| crystal | case | theory | remark | result |
|---|---|---|---|---|
| dissociation of adsorbed HF into F* and H* on Rh(111) at a F precoverage of 11.9 nm⁻² | A = 1.01 nm² | RPBE//rev-vdW-DF2 | an adsorbed state may be short-lived; the barrier may be too high, as the path starts above the reactants' lowest state; a lower path, on which other bonds change too, may exist; only an estimate, as no saddle converged | ETS − EIS, with the adsorbed reactant as initial state 2.88 eV |
| reaction CH3OH* → CH3* + OH* on Ru(0001) precovered with 1.3 hfac per nm² | 1.59 nm² cell, hfac: hexafluoroacetylacetonate | RPBE//rev-vdW-DF2 | the barrier may be too high, as the path starts above the reactants' lowest state | ETS − EIS, with the adsorbed reactant as initial state 2.04 eV; reverse Ea relative to isolated adsorbed products 2.54 eV; transition-state level on the energy profile, with the gas-phase reactant as zero 1.71 eV |
| the reaction CH3OH* → CH3* + OH* on Mo(321) precovered with 1.8 acac per nm² | 1.67 nm² cell, acac: acetylacetonate | rev-vdW-DF2 | this method missed its lab check on clean surfaces' barriers; the layer has a lower arrangement that the search missed; the program warned about an electronic state | ETS − EIS, with the adsorbed reactant as initial state 0.84 eV; reverse Ea relative to isolated adsorbed products 3.06 eV |
| reaction Ir(cod)(Cp)* → Ir(cyclo[CCHCHCHCH])(cod)* + H* on Ir(211) precovered with 1.6 (Cp) per nm² | 1.82 nm² cell, cod: 1,5-cyclooctadiene | r²SCAN+rVV10//rev-vdW-DF2 | the same calculation in rev-vdW-DF2 missed its lab check on clean surfaces' barriers; an adsorbate's ring lies on the surface, and has nearly left its metal; the barrier may be far too high, as the path may not begin at the reactant's lowest pose | ETS − EIS, with the adsorbed reactant as initial state 0.69 eV |